Calculated properties

At the r²SCAN level, ordered Ga₀.₂Al₀.₈Sb in Imm2, orthorhombic shows a V/N of 29.3 Å³/atom.
At the r²SCAN level, a B interstitial (Bᵢ) in Ba₂ZnGa in P2₁/m, monoclinic shows a binding energy (BE) of one additional B atom of -1.13 eV, an excess volume of the cell with one added B atom over the pristine cell of 4.4 Å³ and a B-induced change in net cell magnetic moment (one atom added) of -0.75 μ_B.
According to r²SCAN, CaNiBN in P4/nmm, tetragonal has a shear elastic modulus of 80 GPa and a Young's modulus E of 202 GPa.
According to r²SCAN, Ce₃GeTe₂(10-1) surface in C2/m, monoclinic has a surface energy per unit area of 0.56 J/m2.